Relaxed structures from a DFT study of these cases:
- a C vacancy with added 4 H near the interface of SiO2 on the polar faces of 4H-SiC
- a C vacancy near the interface of SiO2 on the polar faces of 4H-SiC

They can include metastable forms and reference structures, such as a clean host or a free molecule. Learned potentials proposed many of the starting structures, and made any amorphous part.

A periodic cell (C90H12O63Si120, charge +1, net moment 1 μB), relaxed in r2SCAN:
285
Lattice="11.0972 0 0 -0.4268 11.089 0 -0.8096 0.6209 25.9901" pbc="T T T"
C 4.066 4.633 0.487
C 4.931 1.633 0.625
C 3.176 7.622 0.604
C 10.853 0.105 0.738
C 7.964 1.035 0.709
C 1.888 2.379 0.733
C 0.974 5.298 0.704
C 6.164 6.859 0.675
C 8.281 9.02 0.681
C 2.32 10.555 0.731
C 10.015 3.047 0.761
C 7.037 3.886 0.752
C 9.186 6.062 0.793
C 0.185 8.284 0.778
C 5.306 9.811 0.759
Si 2.757 5.852 1.142
Si 3.627 2.897 1.206
Si 7.038 10.315 1.239
Si 1.461 0.657 1.347
Si 6.599 2.171 1.315
Si 5.743 5.128 1.267
Si 7.858 7.316 1.329
Si 4.883 8.079 1.303
Si 1.898 8.813 1.311
Si 4.035 11.038 1.33
Si 0.606 3.575 1.353
Si 8.741 4.314 1.363
Si -0.223 6.581 1.41
Si 9.986 9.494 1.351
Si 9.637 1.359 1.466
C 3.621 2.897 3.137
C 2.754 5.842 3.101
C 1.47 0.665 3.233
C 6.6 2.147 3.207
C 0.619 3.606 3.236
C 8.739 4.355 3.239
C 5.734 5.109 3.171
C 7.88 7.314 3.217
C 4.885 8.064 3.191
C 1.905 8.8 3.204
C 10.003 9.517 3.239
C 7.04 10.305 3.166
C 4.038 11.029 3.213
C 9.607 1.382 3.304
C -0.219 6.568 3.268
Si 6.178 0.422 3.822
Si 3.187 1.175 3.818
Si 5.315 3.385 3.806
Si 2.339 4.127 3.785
Si 7.442 5.59 3.832
Si 4.453 6.335 3.796
Si 1.499 7.067 3.823
Si 6.596 8.566 3.811
Si 3.609 9.294 3.823
Si 0.214 1.893 3.89
Si 8.308 2.63 3.854
Si 10.447 4.841 3.868
Si 9.585 7.8 3.866
Si 0.622 10.023 3.85
Si 8.73 10.747 3.872
C 6.178 0.41 5.719
C 3.188 1.169 5.726
C 8.314 2.632 5.736
C 5.319 3.378 5.712
C 2.337 4.132 5.699
C 7.446 5.592 5.733
C 4.459 6.335 5.711
C 1.494 7.068 5.726
C 6.595 8.561 5.721
C 3.609 9.283 5.717
C 0.205 1.898 5.773
C 10.445 4.849 5.756
C 9.588 7.806 5.756
C 0.626 10.028 5.754
C 8.729 10.753 5.762
Si 6.608 2.138 6.317
Si 3.605 2.905 6.324
Si 5.734 5.104 6.343
Si 7.869 7.324 6.348
Si 4.89 8.057 6.345
Si 4.039 11 6.316
Si 1.484 0.671 6.369
Si 9.586 1.395 6.364
Si 0.643 3.63 6.36
Si 8.732 4.359 6.356
Si 2.765 5.843 6.358
Si -0.214 6.577 6.355
Si 1.91 8.789 6.352
Si 10.015 9.53 6.379
Si 7.02 10.274 6.373
C 9.584 1.395 8.246
C 6.612 2.127 8.196
C 3.603 2.906 8.219
C 8.733 4.354 8.246
C 5.73 5.102 8.242
C -0.21 6.584 8.241
C 7.867 7.33 8.233
C 4.032 10.982 8.207
C 1.483 0.678 8.274
C 0.651 3.631 8.252
C 2.762 5.843 8.268
C 4.893 8.056 8.254
C 1.909 8.788 8.256
C 10.017 9.539 8.274
C 7.019 10.28 8.282
Si 4.887 1.643 8.693
Si 10.046 3.11 8.844
Si 6.995 3.846 8.831
Si 9.166 6.112 8.823
Si 2.326 10.513 8.827
Si 7.882 0.921 8.902
Si 1.926 2.411 8.907
Si 4.032 4.61 8.909
Si 1.056 5.352 8.902
Si 6.172 6.821 8.883
Si 3.195 7.565 8.901
Si 0.203 8.304 8.889
Si 8.304 9.044 8.895
Si 5.313 9.774 8.895
Si -0.66 11.271 8.894
H 4.807 1.588 10.143
C 10.063 3.102 10.715
C 6.981 3.824 10.697
C 9.173 6.123 10.679
H 3.44 0.446 10.763
C 7.914 0.92 10.826
C 1.935 2.424 10.842
C 4.016 4.663 10.831
C 1.054 5.36 10.821
C 6.183 6.803 10.789
C 3.201 7.595 10.82
C 0.224 8.323 10.79
C 8.317 9.039 10.798
C 5.35 9.715 10.82
C 2.313 10.577 10.758
C -0.662 11.282 10.797
Si 8.741 4.358 11.118
Si 1.426 0.717 11.44
Si 5.769 5.08 11.406
Si -0.249 6.577 11.405
Si 7.892 7.295 11.397
Si 1.925 8.799 11.447
Si 10.027 9.549 11.406
Si 7.06 10.273 11.448
H 5.545 0.996 11.517
Si 9.607 1.436 11.464
H 4.9 2.447 11.535
Si 0.605 3.647 11.47
Si 2.751 5.881 11.469
Si 4.923 8.013 11.476
Si 6.727 2.175 11.575
Si 3.527 3.053 11.663
Si 4.203 10.838 11.705
C 8.738 4.34 12.846
C 1.487 0.69 13.285
C 5.814 5.078 13.294
C -0.281 6.552 13.308
C 7.905 7.276 13.295
C 1.889 8.819 13.31
C 10.024 9.569 13.276
C 7.028 10.284 13.341
C 9.596 1.461 13.449
C 0.562 3.643 13.425
C 2.775 5.876 13.384
C 4.923 8.049 13.426
C 6.654 2.187 13.491
C 4.023 10.944 13.539
C 3.548 2.971 13.595
Si 7.641 5.447 13.821
Si 8.385 2.9 13.949
Si 10.199 4.815 13.868
Si 1.418 7.091 13.921
Si 9.597 7.826 13.868
Si 0.618 10.058 13.912
Si 6.206 0.427 14.048
Si 3.157 1.165 14.02
Si 0.23 1.892 14.02
Si 5.356 3.43 14.038
Si 4.551 6.297 13.955
Si 6.668 8.525 13.983
Si 8.741 10.784 13.953
Si 2.212 4.233 14.12
Si 3.556 9.184 14.111
C 8.749 4.443 15.178
H 1.26 7.19 15.366
O 9.537 7.959 15.497
O 2.952 1.019 15.642
O 4.77 6.167 15.583
O 6.987 8.569 15.613
O 0.662 10.225 15.554
O 8.735 10.523 15.581
O 6.078 0.396 15.65
O 0.437 1.677 15.674
O 5.543 3.652 15.659
O 1.895 4.546 15.711
O 3.303 8.895 15.704
Si 8.483 9.013 16.161
Si 1.519 0.551 16.265
H 8.74 4.498 16.264
Si 5.162 4.934 16.578
H 10.415 1.822 17.136
Si 6.228 0.741 17.212
Si 2.352 5.141 17.16
O 2.405 6.755 17.171
Si 3.065 8.236 17.185
O 7.453 1.783 17.337
O 3.836 4.558 17.418
O 6.232 5.324 17.713
O 8.735 8.961 17.727
O 4.884 1.457 17.778
O 4.539 8.169 17.827
O 1.633 0.428 17.86
O 6.079 10.402 17.934
O 10.019 1.555 17.976
O 2.089 9.128 18.112
Si 8.604 2.169 18.408
O 1.468 4.565 18.379
O 8.705 3.792 18.524
O 8.939 6.491 18.72
Si 5.565 9.059 18.692
Si 8.379 7.994 18.973
Si 1.463 10.344 18.984
O 6.768 8.063 19.095
Si 4.551 2.215 19.18
O 2.986 2.592 19.304
Si 5.872 5.05 19.313
O 5.479 3.49 19.436
Si 8.699 5.085 19.506
Si 1.871 3.684 19.696
O 0.041 10.032 19.662
O 8.152 1.461 19.79
H 4.818 5.931 19.807
O 4.809 9.54 20.02
O 0.523 2.972 20.243
O 7.23 5.232 20.174
O 2.481 10.693 20.212
O 4.969 1.158 20.319
O 9.037 8.602 20.301
O 9.813 4.873 20.647
Si 4.038 10.768 20.709
Si 10.079 9.709 20.84
O 2.432 4.642 20.905
Si 8.657 1.179 21.295
Si -0.524 3.607 21.321
O 9.248 11.005 21.331
O 9.495 2.496 21.746
O 1.049 6.708 21.745
O -0.228 9.043 22.085
O 7.339 0.933 22.218
Si 1.643 5.261 22.187
O 4.506 10.668 22.255
O 0.399 4.236 22.519
Si 0.192 7.646 22.751
Si 5.619 11.526 23.08
O 9.96 6.804 23.186
O 2.525 5.539 23.514
O 5.228 1.583 23.837
O 1.138 7.917 24.043
O 8.832 4.461 24.08
O 4.087 3.703 24.198
O 3.94 8.175 24.248
O 2.619 1.58 24.343
O 9.778 2.033 24.302
O 5.089 5.983 24.294
O 6.683 8.245 24.252
O 2.394 10.112 24.312
O 8.711 10.373 24.311
O 6.161 10.654 24.315
O 0.001 11.229 24.309
Si 9.589 5.879 24.45
Si 3.681 5.182 24.592
Si 4.066 2.21 24.732
Si 2.446 8.557 24.744
Si 5.328 7.51 24.794
Si 7.322 9.665 24.817
Si 1.501 11.313 24.876
Si 9.636 11.622 24.863
Si 8.803 3.121 25.021
O 7.455 2.135 25.303
O -0.095 5.662 25.266
O 8.549 6.766 25.336
H 0.996 3.012 25.628
H 6.26 4.497 25.647
H -0.648 8.857 25.673
H 4.464 10.441 25.656

A periodic cell (C90H12O63Si120, charge +1, net moment 1 μB), relaxed in r2SCAN:
285
Lattice="11.0972 0 0 -0.4268 11.089 0 -0.8096 0.6209 25.9901" pbc="T T T"
C 4.066 4.636 0.487
C 4.933 1.636 0.625
C 3.176 7.626 0.605
C 10.854 0.109 0.74
C 7.965 1.038 0.712
C 1.889 2.382 0.734
C 0.975 5.301 0.704
C 6.164 6.864 0.676
C 8.283 9.024 0.682
C 2.321 10.559 0.732
C 10.015 3.049 0.761
C 7.037 3.889 0.752
C 9.187 6.066 0.793
C 0.187 8.288 0.78
C 5.307 9.816 0.761
Si 2.758 5.856 1.141
Si 3.628 2.9 1.206
Si 7.039 10.319 1.242
Si 1.462 0.66 1.349
Si 6.6 2.174 1.317
Si 5.744 5.131 1.266
Si 7.858 7.321 1.329
Si 4.883 8.084 1.306
Si 1.899 8.818 1.314
Si 4.037 11.042 1.332
Si 0.606 3.578 1.353
Si 8.742 4.317 1.362
Si -0.222 6.585 1.41
Si 9.988 9.498 1.354
Si 9.638 1.362 1.467
C 3.622 2.9 3.137
C 2.754 5.848 3.099
C 1.472 0.668 3.235
C 6.601 2.151 3.209
C 0.619 3.609 3.236
C 8.741 4.358 3.238
C 5.735 5.114 3.171
C 7.881 7.32 3.216
C 4.885 8.071 3.194
C 1.907 8.806 3.207
C 10.006 9.521 3.241
C 7.041 10.31 3.169
C 4.039 11.034 3.216
C 9.609 1.385 3.306
C -0.218 6.572 3.268
Si 6.178 0.426 3.826
Si 3.187 1.178 3.82
Si 5.316 3.389 3.805
Si 2.338 4.132 3.78
Si 7.445 5.595 3.828
Si 4.453 6.342 3.794
Si 1.499 7.075 3.822
Si 6.597 8.571 3.813
Si 3.61 9.302 3.831
Si 0.216 1.895 3.894
Si 8.31 2.634 3.855
Si 10.448 4.845 3.866
Si 9.587 7.805 3.867
Si 0.624 10.028 3.856
Si 8.731 10.75 3.875
C 6.178 0.416 5.725
C 3.188 1.174 5.728
C 8.316 2.635 5.737
C 5.32 3.384 5.71
C 2.334 4.139 5.69
C 7.452 5.598 5.726
C 4.459 6.343 5.708
C 1.493 7.079 5.726
C 6.596 8.566 5.723
C 3.61 9.294 5.729
C 0.209 1.898 5.777
C 10.446 4.852 5.754
C 9.59 7.81 5.756
C 0.628 10.033 5.761
C 8.73 10.756 5.765
Si 6.61 2.142 6.319
Si 3.601 2.911 6.312
Si 5.742 5.113 6.327
Si 2.76 5.852 6.342
Si 7.872 7.33 6.346
Si 4.04 11.013 6.334
Si 1.49 0.671 6.384
Si 9.588 1.396 6.367
Si 0.641 3.631 6.357
Si 8.733 4.362 6.353
Si -0.214 6.58 6.353
Si 4.891 8.067 6.35
Si 1.912 8.799 6.369
Si 10.017 9.534 6.383
Si 7.021 10.279 6.378
C 9.588 1.393 8.249
C 6.613 2.134 8.2
C 3.593 2.923 8.202
C 0.647 3.631 8.249
C 8.733 4.357 8.244
C 5.743 5.117 8.224
C -0.21 6.583 8.24
C 7.872 7.335 8.231
C 4.035 11.006 8.233
C 1.494 0.676 8.291
C 2.753 5.856 8.252
C 4.892 8.067 8.26
C 1.914 8.798 8.271
C 10.021 9.539 8.276
C 7.02 10.284 8.285
Si 4.881 1.671 8.7
Si 10.042 3.108 8.843
Si 6.997 3.85 8.827
Si 4.037 4.639 8.822
Si 9.166 6.112 8.823
Si 7.885 0.922 8.908
Si 1.919 2.412 8.903
Si 1.053 5.348 8.896
Si 6.177 6.839 8.876
Si 3.194 7.567 8.904
Si 0.204 8.301 8.894
Si 8.306 9.049 8.898
Si 5.313 9.791 8.911
Si 2.344 10.521 8.905
Si -0.652 11.268 8.902
H 4.827 1.821 10.151
C 10.041 3.092 10.713
C 6.967 3.815 10.702
C 9.164 6.104 10.68
C 7.933 0.914 10.832
C 1.86 2.418 10.835
H 4.505 3.567 10.788
C 4.096 4.657 10.764
C 1.054 5.332 10.819
C 6.192 6.837 10.785
C 3.205 7.53 10.826
C 0.196 8.282 10.792
C 8.308 9.044 10.8
C 5.316 9.773 10.831
C 2.337 10.491 10.806
C -0.645 11.263 10.802
Si 8.731 4.341 11.122
Si 1.479 0.645 11.422
Si 5.834 5.128 11.419
Si -0.258 6.556 11.405
Si 7.903 7.304 11.398
Si 1.896 8.767 11.431
Si 10.024 9.535 11.405
H 5.579 1.155 11.476
Si 9.623 1.415 11.463
Si 0.568 3.63 11.469
Si 2.74 5.822 11.484
Si 4.91 8.042 11.478
Si 7.037 10.276 11.452
H 4.002 1.397 11.586
Si 6.746 2.148 11.596
Si 4.001 10.873 11.605
Si 3.391 2.794 11.778
C 8.737 4.326 12.851
C 1.5 0.668 13.287
C 5.819 5.072 13.293
C -0.28 6.53 13.308
C 7.909 7.266 13.296
C 1.886 8.783 13.311
C 10.025 9.552 13.276
C 7.029 10.273 13.344
C 9.603 1.444 13.45
C 0.561 3.623 13.427
C 2.784 5.838 13.381
C 4.924 8.038 13.423
C 6.668 2.175 13.505
C 4.028 10.931 13.502
C 3.549 2.937 13.639
Si 7.652 5.438 13.83
Si 10.201 4.799 13.872
Si 1.42 7.067 13.918
Si 9.602 7.813 13.87
Si 0.622 10.031 13.911
Si 6.19 0.402 14.033
Si 0.237 1.864 14.017
Si 8.394 2.884 13.959
Si 5.373 3.416 14.032
Si 4.555 6.29 13.953
Si 6.67 8.517 13.983
Si 8.741 10.769 13.953
Si 3.167 1.1 14.057
Si 2.204 4.214 14.135
Si 3.558 9.177 14.094
C 8.757 4.433 15.184
H 1.276 7.13 15.366
O 9.541 7.943 15.499
O 6.061 0.386 15.64
O 4.768 6.16 15.581
O 6.99 8.554 15.613
O 0.653 10.2 15.556
O 8.738 10.509 15.583
O 2.954 0.975 15.673
O 0.443 1.658 15.674
O 5.542 3.65 15.652
O 1.891 4.531 15.721
O 3.306 8.891 15.692
Si 8.486 8.999 16.161
Si 1.506 0.523 16.276
H 8.752 4.492 16.27
Si 5.162 4.928 16.577
H 10.414 1.816 17.134
Si 6.225 0.731 17.2
Si 2.354 5.137 17.166
O 2.41 6.749 17.168
Si 3.07 8.233 17.174
O 7.452 1.772 17.326
O 3.837 4.55 17.416
O 6.233 5.316 17.711
O 8.738 8.949 17.728
O 4.886 1.45 17.775
O 4.543 8.162 17.817
O 6.081 10.394 17.926
O 1.186 11.5 17.871
O 10.017 1.549 17.973
O 2.096 9.122 18.106
Si 8.599 2.16 18.401
O 1.47 4.565 18.386
O 8.699 3.783 18.52
O 8.937 6.48 18.717
Si 5.566 9.052 18.685
Si 8.378 7.982 18.973
Si 1.461 10.327 18.988
O 6.767 8.055 19.092
Si 4.551 2.206 19.177
O 2.986 2.586 19.3
Si 5.871 5.041 19.312
O 5.479 3.481 19.434
Si 8.697 5.074 19.503
Si 1.874 3.676 19.699
O 0.041 10.003 19.664
O 8.148 1.452 19.784
H 4.816 5.921 19.804
O 4.808 9.533 20.011
O 0.526 2.963 20.243
O 7.228 5.224 20.173
O 2.479 10.68 20.215
O 4.965 1.149 20.317
O 9.033 8.585 20.305
O 9.812 4.861 20.643
Si 4.037 10.757 20.707
Si 10.075 9.694 20.841
O 2.434 4.632 20.91
Si 8.655 1.169 21.288
Si -0.525 3.597 21.319
O 9.244 10.994 21.323
O 9.495 2.485 21.742
O 1.049 6.702 21.747
O -0.232 9.038 22.091
O 7.338 0.926 22.213
Si 1.642 5.253 22.189
O 4.509 10.657 22.252
O 0.396 4.229 22.518
Si 0.193 7.641 22.753
Si 5.618 11.521 23.077
O 9.961 6.799 23.186
O 2.523 5.531 23.516
O 5.224 1.579 23.829
O 1.141 7.914 24.045
O 8.828 4.462 24.08
O 4.098 3.705 24.201
O 3.941 8.181 24.249
O 2.619 1.585 24.344
O 9.776 2.035 24.302
O 5.087 5.989 24.294
O 6.684 8.248 24.254
O 2.392 10.115 24.311
O 8.711 10.376 24.312
O 6.161 10.656 24.316
O 0.002 11.234 24.31
Si 9.588 5.878 24.452
Si 3.683 5.182 24.593
Si 4.069 2.211 24.731
Si 2.446 8.561 24.745
Si 5.328 7.514 24.796
Si 7.323 9.668 24.819
Si 1.502 11.318 24.877
Si 9.636 11.625 24.864
Si 8.801 3.123 25.022
O 7.452 2.137 25.304
O -0.096 5.661 25.266
O 8.55 6.769 25.336
H 0.997 3.014 25.628
H 6.26 4.5 25.647
H -0.645 8.862 25.675
H 4.465 10.445 25.658

A periodic cell (C90H12O63Si120, charge +1, net moment 1 μB), relaxed in r2SCAN:
285
Lattice="11.0972 0 0 -0.4268 11.089 0 -0.8096 0.6209 25.9901" pbc="T T T"
C 4.064 4.633 0.487
C 4.93 1.633 0.624
C 3.175 7.623 0.604
C 10.852 0.106 0.738
C 7.962 1.036 0.71
C 1.886 2.379 0.732
C 0.973 5.299 0.702
C 6.162 6.86 0.676
C 8.28 9.02 0.681
C 2.319 10.556 0.731
C 10.013 3.047 0.76
C 7.034 3.886 0.751
C 9.185 6.063 0.792
C 0.184 8.285 0.778
C 5.305 9.812 0.759
Si 2.756 5.853 1.141
Si 3.626 2.897 1.205
Si 7.036 10.315 1.24
Si 1.46 0.657 1.347
Si 6.597 2.171 1.316
Si 5.742 5.128 1.267
Si 7.856 7.317 1.329
Si 4.881 8.08 1.305
Si 1.897 8.814 1.312
Si 4.034 11.038 1.331
Si 0.604 3.575 1.351
Si 8.739 4.314 1.361
Si -0.223 6.582 1.409
Si 9.985 9.494 1.351
Si 9.635 1.359 1.465
C 3.619 2.897 3.136
C 2.752 5.844 3.099
C 1.468 0.664 3.232
C 6.598 2.147 3.208
C 0.616 3.606 3.234
C 8.736 4.355 3.237
C 5.732 5.11 3.171
C 7.877 7.315 3.217
C 4.883 8.066 3.194
C 1.905 8.801 3.205
C 10.001 9.517 3.238
C 7.038 10.306 3.167
C 4.037 11.03 3.214
C 9.605 1.382 3.304
C -0.22 6.57 3.267
Si 6.176 0.423 3.825
Si 3.185 1.174 3.817
Si 5.313 3.385 3.805
Si 2.336 4.129 3.78
Si 7.44 5.59 3.832
Si 4.451 6.336 3.797
Si 1.498 7.07 3.824
Si 6.594 8.567 3.813
Si 3.608 9.297 3.829
Si 0.212 1.892 3.889
Si 8.306 2.63 3.854
Si 10.445 4.843 3.862
Si 9.583 7.8 3.866
Si 0.62 10.021 3.85
Si 8.728 10.747 3.873
C 6.176 0.412 5.723
C 3.185 1.169 5.725
C 8.311 2.632 5.737
C 5.316 3.38 5.71
C 2.332 4.136 5.689
C 10.441 4.852 5.747
C 7.443 5.592 5.733
C 4.457 6.337 5.712
C 1.494 7.073 5.73
C 6.593 8.562 5.723
C 3.608 9.288 5.726
C 0.204 1.895 5.772
C 9.586 7.804 5.755
C 0.623 10.023 5.752
C 8.727 10.752 5.763
Si 6.604 2.14 6.319
Si 3.599 2.908 6.31
Si 0.635 3.633 6.342
Si 5.732 5.105 6.342
Si 7.867 7.323 6.348
Si 4.038 11.006 6.33
Si 1.484 0.66 6.366
Si 9.583 1.393 6.364
Si 8.731 4.359 6.353
Si 2.763 5.845 6.356
Si -0.214 6.578 6.353
Si 4.888 8.06 6.35
Si 1.91 8.795 6.366
Si 10.012 9.527 6.379
Si 7.018 10.275 6.377
C 6.606 2.135 8.201
C 3.585 2.912 8.2
C 0.637 3.638 8.232
C 8.737 4.355 8.243
C 5.729 5.102 8.243
C -0.208 6.583 8.239
C 7.866 7.328 8.233
C 4.037 10.998 8.226
C 1.48 0.661 8.268
C 9.579 1.391 8.25
C 2.761 5.844 8.268
C 4.891 8.059 8.257
C 1.913 8.8 8.27
C 10.014 9.531 8.272
C 7.016 10.28 8.284
Si 4.876 1.664 8.697
Si 1.893 2.402 8.83
Si 10.044 3.106 8.84
Si 7.003 3.851 8.831
Si 9.169 6.113 8.822
Si 7.872 0.92 8.904
Si 4.029 4.607 8.895
Si 1.058 5.351 8.896
Si 6.169 6.825 8.883
Si 3.193 7.568 8.906
Si 0.205 8.302 8.892
Si 8.3 9.043 8.897
Si 5.311 9.778 8.912
Si 2.347 10.526 8.896
Si -0.665 11.259 8.891
H 4.753 1.73 10.146
C 10.092 3.087 10.716
C 7.019 3.841 10.695
C 9.181 6.12 10.68
C 7.889 0.922 10.832
C 1.873 2.357 10.766
C 4.032 4.671 10.827
C 1.066 5.343 10.819
C 6.183 6.813 10.79
C 3.198 7.583 10.824
C 0.21 8.299 10.791
C 8.302 9.038 10.799
C 5.325 9.733 10.828
C 2.359 10.546 10.808
C -0.672 11.253 10.794
H 2.971 1.952 10.851
Si 8.768 4.358 11.117
Si 1.44 0.616 11.429
Si 5.806 5.094 11.406
Si -0.245 6.568 11.405
Si 7.895 7.294 11.397
Si 1.909 8.803 11.432
Si 10.014 9.526 11.405
H 5.392 0.989 11.48
Si 9.608 1.421 11.465
Si 0.625 3.648 11.485
Si 2.755 5.885 11.471
Si 4.916 8.029 11.475
Si 7.027 10.268 11.451
Si 6.737 2.2 11.586
H 5.109 2.554 11.584
Si 4.048 10.861 11.615
Si 3.705 3.135 11.775
C 8.758 4.326 12.847
C 1.495 0.681 13.277
C 5.831 5.067 13.298
C -0.271 6.538 13.309
C 7.914 7.266 13.295
C 1.888 8.8 13.31
C 10.027 9.556 13.276
C 7.03 10.273 13.343
C 9.608 1.446 13.445
C 0.586 3.626 13.423
C 2.786 5.865 13.386
C 4.927 8.042 13.425
C 6.675 2.171 13.504
C 4.024 10.935 13.507
C 3.576 2.965 13.636
Si 7.663 5.438 13.822
Si 10.216 4.804 13.869
Si 1.425 7.084 13.924
Si 9.605 7.815 13.869
Si 0.624 10.041 13.911
Si 6.192 0.403 14.033
Si 3.172 1.13 14.016
Si 0.241 1.872 14.013
Si 8.406 2.882 13.951
Si 4.562 6.294 13.956
Si 6.672 8.517 13.982
Si 8.741 10.77 13.951
Si 5.404 3.424 14.072
Si 2.222 4.233 14.134
Si 3.558 9.185 14.098
C 8.77 4.428 15.179
H 1.265 7.162 15.371
O 9.544 7.946 15.499
O 6.066 0.387 15.641
O 2.953 1.014 15.639
O 4.78 6.163 15.584
O 6.993 8.555 15.613
O 0.664 10.218 15.553
O 8.74 10.512 15.581
O 0.441 1.669 15.669
O 5.581 3.659 15.685
O 1.897 4.539 15.72
O 3.307 8.893 15.696
Si 8.488 9.002 16.16
Si 1.522 0.544 16.263
H 8.762 4.484 16.265
Si 5.174 4.944 16.593
H 10.415 1.815 17.133
Si 6.229 0.732 17.2
Si 2.359 5.141 17.166
O 2.413 6.753 17.171
Si 3.071 8.237 17.177
O 7.457 1.771 17.326
O 3.842 4.555 17.417
O 6.233 5.343 17.732
O 8.739 8.952 17.726
O 4.89 1.453 17.774
O 4.544 8.164 17.821
O 6.083 10.396 17.927
O 1.207 11.514 17.858
O 10.021 1.553 17.975
O 2.096 9.127 18.107
Si 8.602 2.161 18.403
O 1.475 4.565 18.385
O 8.697 3.785 18.521
O 8.937 6.482 18.718
Si 5.568 9.055 18.688
Si 8.382 7.986 18.972
Si 1.467 10.341 18.98
O 6.771 8.06 19.097
Si 4.559 2.21 19.176
O 2.995 2.591 19.302
Si 5.876 5.048 19.33
O 5.487 3.486 19.431
Si 8.701 5.076 19.505
Si 1.879 3.678 19.7
O 0.045 10.025 19.659
O 8.15 1.454 19.785
H 4.82 5.92 19.834
O 4.811 9.536 20.014
O 0.532 2.962 20.243
O 7.237 5.225 20.187
O 2.484 10.692 20.209
O 4.975 1.153 20.315
O 9.043 8.591 20.3
O 9.822 4.862 20.638
Si 4.041 10.764 20.705
Si 10.083 9.702 20.836
O 2.436 4.636 20.91
Si 8.658 1.172 21.29
Si -0.519 3.597 21.318
O 9.247 10.997 21.325
O 9.498 2.488 21.74
O 1.049 6.702 21.745
O -0.224 9.04 22.084
O 7.34 0.929 22.215
Si 1.643 5.255 22.189
O 4.508 10.664 22.251
O 0.4 4.229 22.518
Si 0.193 7.642 22.75
Si 5.619 11.524 23.077
O 9.96 6.802 23.185
O 2.523 5.535 23.516
O 5.226 1.581 23.831
O 1.138 7.914 24.043
O 8.829 4.461 24.079
O 4.091 3.703 24.199
O 3.939 8.177 24.248
O 2.619 1.581 24.342
O 9.774 2.033 24.301
O 5.087 5.985 24.294
O 6.681 8.245 24.253
O 2.392 10.112 24.31
O 8.71 10.373 24.311
O 6.16 10.655 24.315
O 0 11.231 24.308
Si 9.587 5.878 24.45
Si 3.681 5.181 24.593
Si 4.067 2.209 24.731
Si 2.445 8.558 24.744
Si 5.327 7.511 24.795
Si 7.321 9.665 24.817
Si 1.5 11.314 24.876
Si 9.634 11.622 24.862
Si 8.8 3.121 25.021
O 7.451 2.135 25.303
O -0.097 5.661 25.265
O 8.548 6.767 25.335
H 0.995 3.011 25.626
H 6.257 4.498 25.647
H -0.648 8.859 25.673
H 4.463 10.44 25.657
